[DFT-PBEsol] Cu1 In2 Pd3 [P4/mmm]: formation energy = -0.41 eV/atom
[DFT-HSE06] CuCdAlS3 [Cm]: calculated widest gap near the Fermi level = 1.961 eV, calculated gap between filled and empty levels = 1.961 eV
[DFT-HSE06] Ba1 Sb2 Zn2 [I4/mmm], tellurium dopant on an antimony site, 1 in 10: density of states within about 0.4 eV of the Fermi level = 0.136 states/eV per atom
[MACE-MPA-0+D3(BJ) (machine-learned potential)] H6 Mn1 Na1 Rb2 [P-3m1] (remark: without LO-TO splitting): highest zone-center phonon = 1462 cm-1
[DFT-HSE06] Ca1 O12 Pd3 Ti4 [Im-3]: calculated widest gap near the Fermi level = 2.122 eV, calculated gap between filled and empty levels = 2.122 eV
[DFT-r2SCAN] thortveitite-type lutetium pyrosilicate, nickel dopant on a silicon site, 1 in 6: net spin moment of the cell = 4 μB, largest spin moment on one atom = 2.112 μB
[PET-OMat-S (machine-learned potential)] Hf4 N5 [I4/m], neutral hafnium vacancy, 36-atom cell, N-rich: formation energy = 0.28 eV
[SCAN] α-Sn [Fd-3m], Re substituting for Sn, 1 in 32 (remark: doubtful): density of states within about 0.4 eV of the Fermi level = 0.241 states/eV per atom
[DFT (LDA)] PtAg2, (10-11) film, about 11 Å thick ({511} on the underlying cubic axes), with Au for the outermost Ag: density of states within about 0.2 eV of the Fermi level = 0.403 states/eV per atom
[HSEsol] scandium(III) sulfide, selenium dopant on a sulfur site (3-fold site) in a sheet, 1 in 21: calculated widest gap near the Fermi level = 2.877 eV, calculated gap between filled and empty levels = 2.877 eV
[DFT-HSE06] Hf5Fe4Ga [P4/mmm]: density of states within about 0.2 eV of the Fermi level = 0.285 states/eV per atom, largest spin moment on one atom = 1.696 μB
[DFT-PBEsol] Fe4 Ga1 Ti3 [P4/mmm]: bulk modulus = 209 GPa
[DFT-HSE06] TaRuCu2 [I4/mmm], (100) surface, 7.3 Å film (remark: doubtful: it includes the strain energy of another functional's geometry): surface energy = 2.40 J/m2
[LAK] As2 Se1 Te2, neutral tellurium on the selenium site in a sheet, 60-atom cell: electron affinity = 3.91 eV
[DFT-r2SCAN] SrPd2Al [R-3m], (10-10) surface, 10.0 Å film: work function = 3.32 eV
[DFT-r2SCAN] Ga5 Rh6 Sc1 [Cmmm], (010)-oriented surface, 12.8 Å film: work function = 4.94 eV